We ran ωB97M-V//ωB97X-D3(BJ) on the gas-phase ion-pair formation e⁻ + V(NMe2)2 → V(NMe2)⁺ + NMe2⁻ + e⁻ (remark: not checked against measurements) and found that its reaction threshold energy from thermochemistry at 0 K is 8.77 eV.

We ran r2SCAN with semicore states on an O atom (bonded to 3 In and 1 Zn at 2.11 to 2.49 Å) in amorphous InGaZnO4 quenched at 3 K/ps (sample 5, generated by quenching, no defect introduced) (remark: such values missed their lab check; a learned potential made the glass) and found that its ¹⁷O QCC (C_Q) is 4.97 MHz.

When Al/Rh-terminated RhAl(110): AlH(N(CH3)3)* -> AlH* + N(CH3)3* is calculated with RPBE//rev-vdW-DF2 (remark: further bonds break past the saddle), the activation energy from the adsorbed reactant is 1.15 eV.

When the aqueous cleavage of the Si-N bond of Si(OPO(OH)2)(OH)2-NHSiH3 (a cluster model of nitride in phosphoric acid) by water (helped by H3PO4) (plus 3 explicit H2O, etchant conc. 1 M, proceeding associatively) is calculated with ωB97M-V/C-PCM//B3LYP-D4 (remark: this method missed its lab check; in ωB97M-V/SMD it lies below a neighboring minimum, so is no barrier from that side), the relative free energy of the second transition structure (H transfer) at 25 °C, with the sum of the isolated reactants set to zero is -2.3 kJ/mol.

We ran rev-vdW-DF2//r2SCAN+rVV10 on the reaction O-H* + MoO2Cl2 → O-MoO2Cl* + HCl at a full inhibitor layer of butanethiol (bound by BuSH + OH* → C4H9S* + H2O; 3.0 per nm²), less one molecule per cell, on hydroxylated monoclinic ZrO2 (-111) surface with a bridging OH density of 4.5 nm⁻² (supercell area of 1.33 nm²) (remark: not checked against measurements; the separated products may be too high) and found that its ΔE_rxn (separated reactants → separated products) is -0.34 eV.

When an ordered monolayer of the alkene C4H8 (Si-H* + R-CH=CH2 → Si-CH2CH2R*, R = ethyl) on Si(111), with one H on each top Si atom is calculated with rev-vdW-DF2 (remark: not checked against measurements; a small difference, which magnifies errors), the differential reaction energy per molecule from 3.13 to 3.91 molecules/nm² (negative = favorable) is -1.7 eV and the differential reaction energy per molecule from 3.91 to 5.21 molecules/nm² (negative = favorable) is -0.5 eV.

When a nitrogen dopant on a fluorine site (NF) in rhombohedral YOF in R-3m, no. 166 (atoms exchanged with reservoirs of the pure elements) is calculated with HSE06 hybrid DFT (remark: not checked against measurements), the formation energy at the VBM for charge state -1 is 11.28 eV and the formation energy at the VBM for charge state -2 is 14.49 eV.

When oxygen interstitial defect in a-In-Ga-O, In/Ga = 2/1 (at a site where it rests at charge 0 as a peroxide ion, with O bonded to Ga at 1.98 Å, In at 2.30 Å, In at 2.32 Å, and O bonded to Ga at 2.13 Å, In at 2.13 Å, Fermi level at the conduction band minimum, against ½O2) is calculated with r2SCAN meta-GGA (remark: a learned potential made the glass; not checked against measurements, and a related check on crystals missed; one site in one model), the ΔEf (charge 0) is 1.01 eV and the ΔEf (charge -2) is -0.34 eV.

We ran DFT (PBEsol) on the band of the antisymmetric Si-F stretch of F bonded to Si (one mode per cell) on a-SiO2 (4.1 F/nm²) (simulation cell of 1.5 nm²) (remark: such values missed their lab check in r2SCAN+rVV10; one small patch, and a learned potential made the glass) and found that its harmonic wavenumber is 979 1/cm.

We ran detailed balance with unit sticking on rev-vdW-DF2 on adsorbed Mo(CH2CHCHCH2)3 on Mo(110) (remark: this method missed its lab check on binding energies; some starts fell apart, so it may be short-lived) and found that its log10(kd/s⁻¹) for desorption at 200 °C is -51.2, its log10(kd/s⁻¹) for desorption at 300 °C is -39.0 and its log10(kd/s⁻¹) for desorption at 400 °C is -30.5.

We ran RPBE on rescaled r2SCAN geometries on C_i migration in orthorhombic TiSi2 in Fddd, no. 70 (a shortest, b intermediate, c longest) (remark: not checked against measurements) and found that its classical migration barrier in the [100] direction (no zero-point correction) is 0.90 eV and its migration energy Em along [100] including r2SCAN ZPE is 0.87 eV.

When the gas-phase dissociation IrCp(NH3) → IrCp + NH3 is calculated with ωB97M-V//ωB97X-D3(BJ) (remark: not checked against measurements), the bond dissociation energy (BDE) at 0 K is 1.58 eV.

We ran rev-vdW-DF2 on Pt_Al in CuAl2(001) (θ phase, Al termination, depth 4.7 Å) and found that its height of Pt relative to the top atomic plane of the clean surface is -4.71 Å, its Pt displacement from the ideal lattice site is 0.26 Å, its r(Pt–nearest Al) is 2.50 Å, its r(Pt–nearest Cu) is 2.72 Å, its atoms-in-molecules (AIM) charge of platinum is -1.79 e and its Δr_max (host atoms) is 0.22 Å.

We ran RPBE//rev-vdW-DF2 on SiH3OC(CH3)(CHC(CH3)(O)) on the (211) surface of rhodium (remark: the same calculation in rev-vdW-DF2 missed its lab check; a lower, chelated state may have been missed) and found that its chemisorption or physisorption energy (negative if bound) is -0.66 eV and its formation energy referenced to gas-phase CH4, H2O, SiH4 and H2 is 5.54 eV.

When monoclinic Sc2RuSi2 in C2/m, no. 12 (r2SCAN-optimized geometry with lattice parameters b < c < a) is calculated with r2SCAN + Boltzmann transport with a constant mean free path (remark: this method missed its lab check; the bands' parts of the mean Hall coefficient nearly cancel, so unequal scattering could change even its sign; so anisotropic that a polycrystal's value can lie far from the mean), the 295 K Hall concentration (unsigned, from the mean Hall coefficient) is 3.79 ×10²² cm⁻³ and the Hall-effect mobility at 295 K per nm of carrier mean free path is 0.562 cm² V⁻¹ s⁻¹.

We ran rev-vdW-DF2//r2SCAN+rVV10 on the removal of one surface atom as Ir(g) on clean Ir(111) surface after uptake of 5.2 Cl atoms/nm² (cell area 0.76 nm²) (remark: not checked against measurements; an upper bound) and found that its removal energy of the most easily removed site found, with surface species providing any ligands is 8.10 eV.